First-principles data

crystal & case & theory & valence band maximum below the vacuum level [eV] \\
\hline
WMoSe4 & nanosheet, +1.2% in-plane uniaxial strain perpendicular to the shortest lattice vector & PBEsol & 5.3 \\
Hf2TeSeS2 & nanosheet, ε_biax = +0.5% in plane & rSCAN & 5.9 \\